DFT results

Hf5Te4 in I4/m ((001)-plane biaxial strain: +1%) was studied in SCAN, where its N(E) within ~0.2 eV of E_F equals 0.514 states/eV per atom.
Within PET-OMAD-S (machine-learned potential), ZrNbV4 in Cm is found to have a formation energy from the elements of 0.02 eV per atom.
Within r²SCAN, Sr4RhAg3 in R-3m is found to have a bulk modulus B of 36 GPa.
Within r²SCAN, Ba2O6PbTa in P4/mmm is found to have a formation energy from the elements of -2.62 eV per atom.